{"compound": "Cd3Se2Te", "space_group": "C2", "method": "PBEsol", "volume [Å^3/atom]": 26.8}
{"compound": "VHfCN", "space_group": "I-4m2", "method": "HISS", "volume [Å^3/atom]": 10.6}